{"compound": "Si adatom on the CuAl₂-type Ta₂Si(110) surface with mixed Si/Ta termination", "system": "lowest-energy termination, no surface reconstruction", "method": "RPBE", "remark": "the same calculation in r2SCAN missed its lab check on pure metals' adatoms; this ideal face wouldn't be stable in equilibrium", "migration barrier (along [001]) [eV]": 0.97, "migration barrier (across [001]) [eV]": 0.97}
{"compound": "Al vacancy on Al-terminated L12 Al3Sc(210)", "system": "lowest-energy termination, no surface reconstruction", "method": "r²SCAN", "remark": "this method missed its lab check on pure metals' adatoms; its lowest form is 2 × Al vacancy plus Al adatom; a lower form of the defect may exist; uses lower magnetic states in which it wasn't relaxed; this ideal face wouldn't be stable in equilibrium", "migration barrier (along [001]) [eV]": 0.57, "saddle-point energy relative to the unreconstructed defect (along [001]) [eV]": 0.56}
{"compound": "Ti₂N (dititanium nitride)", "space_group": "P4₂/mnm, no. 136", "system": "nickel hopping between interstitial positions", "method": "HSE06 on r2SCAN geometries", "remark": "not checked against measurements; a hybrid on so coarse a k-mesh is unreliable in a metal", "migration barrier (along [001]) [eV]": 0.55}
{"compound": "alpha-Ti", "space_group": "P63/mmc", "system": "In migration by the vacancy mechanism, path: the lowest for long-range travel within one plane, on Ti's site, paired with a vacancy of Ti", "method": "RPBE", "migration barrier [eV]": 0.62}
{"compound": "Si adatom on the FeB-type TiSi(101) surface with mixed Si/Ti termination", "system": "lowest-energy termination, no surface reconstruction", "method": "PBEsol", "remark": "the same calculation in r2SCAN missed its lab check on pure metals' adatoms", "migration barrier (along [010]) [eV]": 0.79, "activation energy of diffusion, formation plus migration (along [010], stoichiometric crystal at 300 °C) [eV]": 1.07, "migration barrier counted from the lowest metastable state on its path (along [010]) [eV]": 0.71, "migration barrier (across [010]) [eV]": 1.69, "activation energy of diffusion, formation plus migration (across [010], stoichiometric crystal at 300 °C) [eV]": 1.98}
{"compound": "fluorite-type cobalt disilicide", "space_group": "Fm-3m, no. 225", "system": "diffusion of cobalt-site tungsten via cobalt vacancies, path: the lowest for long-range travel", "method": "r²SCAN", "remark": "not checked against measurements", "migration barrier [eV]": 2.64, "migration volume (positive if pressure raises the barrier) [Å³]": 5.9, "slope of the migration barrier with tensile biaxial strain in the (001) plane (minimum over orientations) [meV/%]": -188, "slope of the migration barrier with tensile biaxial strain in the (001) plane (maximum over orientations) [meV/%]": 108, "slope of the migration barrier with tensile strain under uniaxial stress along [100] (minimum over orientations) [meV/%]": -121, "slope of the migration barrier with tensile strain under uniaxial stress along [100] (maximum over orientations) [meV/%]": 63}
{"compound": "single Ir adatom on the fcc Ir (110) surface", "system": "larger supercell (160 sites), unreconstructed surface", "method": "PBEsol", "remark": "the same calculation in r2SCAN missed its lab check", "migration barrier (along [-110]) [eV]": 1.05, "migration barrier (across [-110]) [eV]": 1.05}
{"compound": "TiN (titanium nitride)", "space_group": "Fm-3m, no. 225", "system": "lithium diffusion by exchange with a vacancy, substitutional on the Ti site, paired with V_Ti", "method": "optB86b-vdW on r2SCAN geometries", "remark": "not checked against measurements; activation energies built on it missed their lab check", "migration barrier (in all three dimensions) [eV]": 3.35, "top of the highest hop in which the guest moves (above the lowest guest-vacancy pair) [eV]": 1.73}
{"compound": "HfZrO₄ (HZO)", "space_group": "Pc, no. 7", "system": "chromium hopping between interstitial positions, an ordered alloy, path: the lowest for long-range travel along one line, charge +3", "method": "HSE06", "remark": "not checked against measurements", "migration barrier [eV]": 3.58}
{"compound": "Ta (tantalum)", "space_group": "Im-3m, no. 229", "system": "silicon diffusion by exchange with a vacancy, substitutional on the Ta site, paired with V_Ta", "method": "optB86b-vdW on r2SCAN geometries", "remark": "not checked against measurements", "migration barrier (in all three dimensions) [eV]": 0.89, "top of the highest hop in which the guest moves (above the lowest guest-vacancy pair) [eV]": 0.66, "solute-vacancy binding energy (positive if they attract) [eV]": 0.55}
{"compound": "wurtzite aluminum nitride", "system": "diffusion of aluminum-site tin via aluminum vacancies, path: the lowest for long-range travel within one plane, charge -2", "method": "HSE06", "remark": "not checked against measurements", "migration barrier [eV]": 2.71}
{"compound": "TaSi₂ (tantalum disilicide)", "space_group": "P6₂22, no. 180", "system": "lithium diffusion by exchange with a vacancy, substitutional on the Si site, paired with V_Si", "method": "PBEsol on r2SCAN geometries", "remark": "not checked against measurements; a lower, disordered structure isn't counted; activation energies built on it missed their lab check", "migration barrier (along [001]) [eV]": 0.70, "upper bound on the migration barrier (in all three dimensions) [eV]": 1.33, "top of the highest hop in which the guest moves (above the lowest guest-vacancy pair) [eV]": 0.27}
{"compound": "W (tungsten)", "space_group": "Im-3m, no. 229", "system": "diffusion of tungsten-site copper via tungsten vacancies, path: the lowest for long-range travel", "method": "PBEsol", "migration barrier [eV]": 1.76}
{"compound": "Al₃Nb (niobium trialuminide)", "space_group": "I4/mmm, no. 139", "system": "Al–vacancy pair on the Nb sublattice, D0_22 structure", "method": "r²SCAN", "remark": "this method missed its lab check on diffusion in compounds", "migration barrier (in the basal plane) [eV]": 4.88, "activation energy of diffusion, formation plus migration (in the basal plane, stoichiometric crystal at 300 °C) [eV]": 9.50, "migration barrier counted from the lowest metastable state on its path (in the basal plane) [eV]": 4.69, "migration barrier (along c) [eV]": 5.86, "activation energy of diffusion, formation plus migration (along c, stoichiometric crystal at 300 °C) [eV]": 10.47, "migration barrier counted from the lowest metastable state on its path (along c) [eV]": 5.57}
{"compound": "Mo₅Si₃ (pentamolybdenum trisilicide)", "space_group": "I4/mcm, no. 140", "system": "Si–vacancy pair on the Mo sublattice", "method": "PBEsol", "remark": "the same calculation in r2SCAN missed its lab check on diffusion in compounds; a lower path may exist", "migration barrier (in the basal plane) [eV]": 4.01, "activation energy of diffusion, formation plus migration (in the basal plane, stoichiometric crystal at 300 °C) [eV]": 6.74, "migration barrier counted from the lowest metastable state on its path (in the basal plane) [eV]": 3.78}
{"compound": "NiAl (nickel monoaluminide)", "space_group": "Pm-3m, no. 221", "system": "palladium diffusion by exchange with a vacancy, substitutional on the Al site, paired with V_Al", "method": "RPBE on r2SCAN geometries", "remark": "not checked against measurements; an upper bound; activation energies built on it missed their lab check", "migration barrier (in all three dimensions) [eV]": 2.00, "top of the highest hop in which the guest moves (above the lowest guest-vacancy pair) [eV]": 0.89}
{"compound": "adsorbed silicon atom on the Si-terminated surface of (10-10)-oriented C40 NbSi₂", "system": "lowest-energy displacement pattern found for the top atoms in the termination's own unit cell", "method": "r²SCAN", "remark": "this method missed its lab check on pure metals' adatoms", "migration barrier (along [010]) [eV]": 0.97, "activation energy of diffusion, formation plus migration (along [010], stoichiometric crystal at 300 °C) [eV]": 1.16, "migration barrier (across [010]) [eV]": 0.99, "activation energy of diffusion, formation plus migration (across [010], stoichiometric crystal at 300 °C) [eV]": 1.18}
{"compound": "c-boron nitride", "system": "fluorine hopping between interstitial positions, path: the lowest for long-range travel, charge +1", "method": "r²SCAN", "remark": "depends on the cell's size; not checked against measurements", "migration barrier [eV]": 1.43, "migration volume (positive if pressure raises the barrier) [Å³]": 2.4, "slope of the migration barrier with tensile biaxial strain in the (001) plane (minimum over orientations) [meV/%]": -137, "slope of the migration barrier with tensile biaxial strain in the (001) plane (maximum over orientations) [meV/%]": -3, "slope of the migration barrier with tensile strain under uniaxial stress along [110] (minimum over orientations) [meV/%]": -183, "slope of the migration barrier with tensile strain under uniaxial stress along [110] (maximum over orientations) [meV/%]": 180}
{"compound": "the Li adatom on Li-terminated L12 Al3Li(100)", "system": "top atoms shifted to the lowest form found in the cut's own cell", "method": "r²SCAN", "remark": "this method missed its lab check on pure metals' adatoms; this form of the face wouldn't be stable in equilibrium", "migration barrier [eV]": 0.16, "activation energy of diffusion, formation plus migration (stoichiometric crystal at 300 °C) [eV]": 0.35}
{"compound": "CuAl", "space_group": "C2/m, no. 12", "system": "Alᵢ center, unit cell angle β = 125°", "method": "PBEsol", "remark": "the same calculation in r2SCAN missed its lab check on diffusion in compounds; its lowest form is Al on Cu's site plus Cu interstitial", "migration barrier (along b) [eV]": 0.84, "activation energy of diffusion, formation plus migration (along b, stoichiometric crystal at 300 °C) [eV]": 1.80, "migration barrier counted from the lowest metastable state on its path (along b) [eV]": 0.24, "migration barrier (along c) [eV]": 1.10, "activation energy of diffusion, formation plus migration (along c, stoichiometric crystal at 300 °C) [eV]": 2.06, "migration barrier counted from the lowest metastable state on its path (along c) [eV]": 0.51}
{"compound": "TiAlN₂", "space_group": "I4₁/amd, no. 141", "system": "copper hopping between interstitial positions, alloy with ordered site occupancies", "method": "HSE06 on r2SCAN geometries", "remark": "not checked against measurements; a hybrid on so coarse a k-mesh is unreliable in a metal", "migration barrier (in all three dimensions) [eV]": 1.01}
{"compound": "PdAl", "space_group": "P2₁3, no. 198", "system": "V(Al) center", "method": "RPBE", "remark": "the same calculation in r2SCAN missed its lab check on diffusion in compounds", "migration barrier [eV]": 0.92, "activation energy of diffusion, formation plus migration (stoichiometric crystal at 300 °C) [eV]": 2.50}
{"compound": "rock-salt zirconium nitride", "space_group": "Fm-3m, no. 225", "system": "helium hopping between interstitial positions, path: the lowest for long-range travel", "method": "r²SCAN", "remark": "not checked against measurements", "migration barrier [eV]": 1.04, "migration volume (positive if pressure raises the barrier) [Å³]": 2.6, "slope of the migration barrier with tensile biaxial strain in the (001) plane (minimum over orientations) [meV/%]": -218, "slope of the migration barrier with tensile biaxial strain in the (001) plane (maximum over orientations) [meV/%]": 8, "slope of the migration barrier with tensile strain under uniaxial stress along [100] (minimum over orientations) [meV/%]": -90, "slope of the migration barrier with tensile strain under uniaxial stress along [100] (maximum over orientations) [meV/%]": 96}
{"compound": "Mo (molybdenum)", "space_group": "Im-3m, no. 229", "system": "V(Mo) center, larger 250-site supercell", "method": "r²SCAN", "remark": "this method missed its lab check on diffusion in compounds, but not in pure metals", "migration barrier [eV]": 1.37}